splitting of Si(CH3)(OH)2–OSi(OH)3 (a cluster mimicking low-k organosilica) at the Si–O bond by HF2⁻ under aqueous conditions (associative pathway, 3 additional explicit waters, etchant concentration 1 mol/L) was studied in ωB97M-V/SMD//B3LYP-D4 (remark: this method missed its lab check; in ωB97M-V/SMD it lies below a neighboring minimum, so is no barrier from that side), where its Gibbs free energy of the second transition state (H transfer) relative to the separated reactants at 25 °C equals 41.8 kJ mol⁻¹.
aqueous Zr-O scission with H2SO4 as the etching species (Zr(OH)3-OZr(OH)3 cluster for ZrO2) (extra explicit H2O: 3, etchant: 1 mol/L, preassociated, pathway: metal binds incoming ligand first) was studied in LC-ωPBE-D3(BJ)/SMD//B3LYP-D4 (remark: this method missed its lab check; in ωB97M-V/SMD it lies below a neighboring minimum, so is no barrier from that side; includes the metal's uptake of water; the metal may hold too few waters; forms with a further bridge, which can be much lower, were left out), where its Gibbs free energy of the second transition state (H transfer) relative to the separated reactants at 25 °C equals -127.9 kJ mol⁻¹.
the Si-O bond-breaking step in wet etching of Hf silicate by aqueous OH⁻ (cluster model Si(OH)3-OHf(OH)3) (associative pathway, 3 additional explicit waters, etchant concentration 1 mol/L) was studied in r2SCAN-D4/SMD//B3LYP-D4 (remark: this method missed its lab check; in ωB97M-V/SMD it lies below a neighboring minimum, so is no barrier from that side; includes the metal's uptake of water; the metal may hold too few waters; forms with a further bridge, which can be much lower, were left out), where its Gibbs free energy of the second transition state (H transfer) relative to the separated reactants at 25 °C equals -21.7 kJ mol⁻¹.
the H3PO4-facilitated splitting of the Si–N linkage of Si(NH2)3-NHSi(NH2)3 (a molecular model of silicon nitride) by water in aqueous media (associative pathway, 3 additional explicit waters, etchant concentration 1 mol/L) was studied in ωB97M-V/SMD//B3LYP-D4 (remark: this method missed its lab check; in ωB97M-V/SMD it lies below a neighboring minimum, so is no barrier from that side), where its Gibbs free energy of the second transition state (H transfer) relative to the separated reactants at 25 °C equals -31.8 kJ mol⁻¹.
Within LC-ωPBE-D3(BJ)/SMD//B3LYP-D4, the oxidation of the Si–Si bond in the silicon cluster model Si(SiH3)2(OH)-SiH3 by HO2⁻ in aqueous solution (1 further explicit water, etchant at 1 mol/L, multistep oxidation) (remark: this method missed its lab check; the vibrations don't confirm a saddle; with so few waters the separated reactants lie too high, so the etchant seems too reactive) is found to have a second transition-state free energy at 25 °C for silicon–oxygen bond formation with hydrogen transfer and cleavage of the Si–Si and O–O bonds, referenced to infinitely separated reactants of 21.8 kJ mol⁻¹.
the cleavage of the Al–O bond of the aluminum silicate cluster model Al(OH)2(H2O)-OSi(OH)3 by H2PO4⁻ in water (3 extra explicit H2O, [etchant] = 1 M, incoming ligand coordinates to the metal first) was studied in ωB97M-V/C-PCM//B3LYP-D4 (remark: this method missed its lab check; in ωB97M-V/SMD it lies below a neighboring minimum, so is no barrier from that side; includes the metal's uptake of water; the metal may hold too few waters; forms with a further bridge, which can be much lower, were left out), where its Gibbs free energy of the second transition state (H transfer) relative to the separated reactants at 25 °C equals -36.5 kJ mol⁻¹.
Within LC-ωPBE-D3(BJ)/SMD//B3LYP-D4, the aqueous cleavage of the Si-N bond of Si(OH)3-NH2 (a cluster model of silicon nitride) by water (helped by NH3) (3 further explicit waters, etchant at 1 mol/L, associative path) (remark: this method missed its lab check; in ωB97M-V/SMD it lies below a neighboring minimum, so is no barrier from that side) is found to have a Gibbs free energy of the second transition state (H transfer) relative to the separated reactants at 25 °C of 6.8 kJ mol⁻¹.
the breaking of the silicon–silicon bond in SiH2(SiH3)-SiH3 (a molecular model of silicon) by the F⁻ anion with the NH4⁺ cation in water (with 3 extra water molecules treated explicitly, 1 mol L⁻¹ preassembled etchant, via an associative pathway) was studied in PBE0-D3(BJ)/SMD//B3LYP-D4 (remark: this method missed its lab check; no saddle was found, so a constrained structure stands in for it; in ωB97M-V/SMD it lies below a neighboring minimum, so is no barrier from that side), where its ΔG(TS2, Si–Si cleavage) vs. separated reactants at 25 °C equals 104.9 kJ mol⁻¹.
Within LC-ωPBE-D3(BJ)/SMD//B3LYP-D4, the aqueous cleavage of the Si-Si bond of Si(AsH2)(SiH3)(OH)-SiH3 (a cluster model of silicon with arsenic) by water (in neat water with 3 additional explicit waters, direct route without adduct formation) (remark: this method missed its lab check; in ωB97M-V/SMD it lies below a neighboring minimum, so is no barrier from that side) is found to have a free energy of the second transition state (3 hydrogen transfers) with respect to the isolated reactants at 25 °C of 101.3 kJ mol⁻¹.
Within r2SCAN-D4/SMD//B3LYP-D4, HCl-induced Ga–O bond scission in Ga(OH)2(H2O)-OSi(OH)3 (a cluster representing gallium silicate) in water (extra explicit H2O: 3, etchant: 1 mol/L, preassociated, pathway: metal binds incoming ligand first) (remark: this method missed its lab check; in ωB97M-V/SMD it lies below a neighboring minimum, so is no barrier from that side; includes the metal's uptake of water; the metal may hold too few waters; forms with a further bridge, which can be much lower, were left out) is found to have a Gibbs free energy of the second transition state (H transfer) relative to the separated reactants at 25 °C of -34.8 kJ mol⁻¹.
Within ωB97M-V/C-PCM//B3LYP-D4, the aqueous cleavage of the Si-O bond of Si(OH)-O at a corner of the cage Si4O6, whose other corners bear H (a cluster model of SiO2) by HF (associative pathway, 3 additional explicit waters, etchant concentration 1 mol/L) (remark: this method missed its lab check; in ωB97M-V/SMD it lies below a neighboring minimum, so is no barrier from that side) is found to have a ΔG‡ of the second TS (Si–O scission with H transfer, 25 °C) measured from the separated reactants of 27.5 kJ mol⁻¹.
the Si(SiH3)F2-H + HO2⁻ reaction (aqueous Si-H oxidation, cluster model of Si) (extra explicit H2O: 3, etchant: 1 mol/L, reaction type: multistep oxidation) was studied in ωB97M-V/SMD//B3LYP-D4 (remark: this method missed its lab check; probably too high, as this functional overestimates saddles with a long O-O bond), where its ΔG(TS2) vs. separated reactants (O–H formation, Si–H and O–O scission, H transfer, 25 °C) equals 22.7 kJ mol⁻¹.
the aqueous cleavage of the Si-N bond of Si(NH2)2(OH)-NH2 (a cluster model of silicon nitride) by water (helped by H3PO4) (3 further explicit waters, etchant at 1 mol/L, associative path) was studied in ωB97M-V/C-PCM//B3LYP-D4 (remark: this method missed its lab check; in ωB97M-V/SMD it lies below a neighboring minimum, so is no barrier from that side), where its free energy of the second transition state (2 hydrogen transfers) with respect to the isolated reactants at 25 °C equals -1.1 kJ mol⁻¹.
Within ωB97M-V/SMD//B3LYP-D4, the aqueous cleavage of the Si-O bond of Si(OH)3-OAs(OH)2 (a cluster model of arsenic-doped oxide) by H3PO4 (3 further explicit waters, etchant at 1 mol/L, associative path) (remark: this method missed its lab check; in ωB97M-V/SMD it lies below a neighboring minimum, so is no barrier from that side) is found to have a Gibbs free energy of the second transition state (H transfer) relative to the separated reactants at 25 °C of 58.7 kJ mol⁻¹.
the aqueous cleavage of the Sb-O bond of Sb(OH)2-OSb(OH)2 (a cluster model of the native oxide of a III-V compound of Sb) by H3PO4 (associative pathway, 3 additional explicit waters, etchant concentration 1 mol/L) was studied in ωB97M-V/SMD//B3LYP-D4 (remark: this method missed its lab check; no saddle was found, so a constrained structure stands in for it), where its ΔG of TS2 vs. separated reactants (Sb–O cleavage, 25 °C) equals 13.3 kJ mol⁻¹.
the aqueous cleavage of the Si-O bond of SiF2-O in the ring SiF2O(SiH2O)4 (a cluster model of SiO2) by HF with H3O⁺ (3 further explicit waters, etchant at 1 mol/L, its parts already together, associative path) was studied in r2SCAN-D4/SMD//B3LYP-D4 (remark: this method missed its lab check; in ωB97M-V/SMD it lies below a neighboring minimum, so is no barrier from that side), where its Gibbs free energy of the second transition state (H transfer) relative to the separated reactants at 25 °C equals 37.0 kJ mol⁻¹ and its ΔG(TS3, Si–O cleavage) vs. separated reactants at 25 °C equals 49.5 kJ mol⁻¹.
the Hf–O bond-breaking step in the wet etching of HfO2 (modeled by the Hf(OH)3-OHf(OH)3 cluster) by CH3COOH(aq) (3 extra explicit H2O, [etchant] = 1 M, incoming ligand coordinates to the metal first) was studied in ωB97M-V/C-PCM//B3LYP-D4 (remark: this method missed its lab check; in ωB97M-V/SMD it lies below a neighboring minimum, so is no barrier from that side; includes the metal's uptake of water; the metal may hold too few waters; forms with a further bridge, which can be much lower, were left out), where its Gibbs free energy of the second transition state (H transfer) relative to the separated reactants at 25 °C equals -142.5 kJ mol⁻¹.
the aqueous cleavage of the Si-C bond of SiF-CH2 at a corner of the cage Si4(CH2)6, whose other corners bear H (a cluster model of SiC) by water (model with 3 extra explicit waters, reacting associatively in pure water) was studied in PBE0-D3(BJ)/SMD//B3LYP-D4 (remark: this method missed its lab check; in ωB97M-V/SMD it lies below a neighboring minimum, so is no barrier from that side), where its free energy of the second transition state (2 hydrogen transfers) with respect to the isolated reactants at 25 °C equals 144.0 kJ mol⁻¹.
the reaction of the OH⁻ anion with SiH2(OH)–GeH3 (model compound for SiGe) that cleaves the Si–Ge linkage in water (associative pathway, 3 additional explicit waters, etchant concentration 1 mol/L) was studied in DLPNO-CCSD(T)/CBS//B3LYP-D4 plus ωB97M-V/SMD solvation (remark: this method missed its lab check; in ωB97M-V/SMD it lies below a neighboring minimum, so is no barrier from that side), where its ΔG of TS2 vs. separated reactants (Si–Ge cleavage, 25 °C) equals -1.0 kJ mol⁻¹.
water attack on the SiN_x model cluster SiF3-NHSiH3 in the aqueous phase with rupture of the Si–N bond (model with 3 extra explicit waters, reacting associatively in pure water) was studied in PBE0-D3(BJ)/SMD//B3LYP-D4 (remark: this method missed its lab check; in ωB97M-V/SMD it lies below a neighboring minimum, so is no barrier from that side), where its Gibbs free energy of the second transition state (H transfer) relative to the separated reactants at 25 °C equals 5.3 kJ mol⁻¹.
the aqueous cleavage of the Ge-Si bond of Ge(SiH3)(OH)2-SiH3 (a cluster model of SiGe) by HCl (3 further explicit waters, etchant at 1 mol/L, its parts already together, direct path with no adduct) was studied in PBE0-D3(BJ)/SMD//B3LYP-D4 (remark: this method missed its lab check; in ωB97M-V/SMD it lies below a neighboring minimum, so is no barrier from that side), where its free energy of the second transition state (2 hydrogen transfers) with respect to the isolated reactants at 25 °C equals 123.2 kJ mol⁻¹.
Mo-O bond breaking by Cl⁻(aq) in MoO3 modeled as a MoO2(OH)-OMoO2OH cluster (3 extra explicit H2O, [etchant] = 1 M, incoming ligand coordinates to the metal first) was studied in PBE0-D3(BJ)/SMD//B3LYP-D4 (remark: this method missed its lab check; the vibrations don't confirm a saddle; includes the metal's uptake of water; the metal may hold too few waters; forms with a further bridge, which can be much lower, were left out), where its ΔG of TS2 vs. separated reactants (Mo–O cleavage, 25 °C) equals 5.2 kJ mol⁻¹.
the rupture of the Si–Si bond in Si(SiH3)(OH)2-SiH3 (a cluster representing silicon) by hydrolysis in aqueous medium with NH3 as promoter (associative pathway, 3 additional explicit waters, etchant concentration 1 mol/L) was studied in LC-ωPBE-D3(BJ)/SMD//B3LYP-D4 (remark: this method missed its lab check; in ωB97M-V/SMD it lies below a neighboring minimum, so is no barrier from that side), where its free energy of the second transition state (Si–Si bond breaking with hydrogen transfer) with respect to the isolated reactants at 25 °C equals 52.5 kJ mol⁻¹.
the aqueous cleavage of the Si-N bond of SiF3-NHSiH3 (a cluster model of silicon nitride) by HF with HCl (3 further explicit waters, etchant at 1 mol/L, its parts already together, associative path) was studied in DLPNO-CCSD(T)/CBS//B3LYP-D4 plus ωB97M-V/SMD solvation (remark: this method missed its lab check; in ωB97M-V/SMD it lies below a neighboring minimum, so is no barrier from that side), where its Gibbs free energy of the second transition state (H transfer) relative to the separated reactants at 25 °C equals 15.7 kJ mol⁻¹.